Formula & Symmetry & Method & Resistivity temperature coefficient α at 300 K [% per K] & 77 K resistivity [μΩ-cm] & Current-weighted electron mean free path at 300 K [nm] & τ_Drude (300 K) [fs] & Electronic thermal conductivity κe at 300 K estimated using the Wiedemann-Franz law [W/m·K] & Drude plasma frequency [eV] \\
\hline
TaSiAs & P4/nmm & r2SCAN & 0.38 & 5.9 & 8.3 & 15 & 17 & 2.8 \\